r²SCAN+rVV10 gives a (0001)-oriented surface of GaSiTe (R-3m, no. 166) a surface formation energy of 0.13 J m-2.

r²SCAN gives a (103)-oriented surface of CuYOSe (P4/nmm, no. 129) a surface formation energy of 0.77 J m-2.

r²SCAN+rVV10 predicts that a (10-11)-oriented surface of δ-molybdenum mononitride (P6_3mc, no. 186) has a surface formation energy of 2.72 J m-2.

r²SCAN predicts that a (010)-oriented surface of VTi2O4 (Fdd2, no. 43) has a surface formation energy of 1.36 J m-2.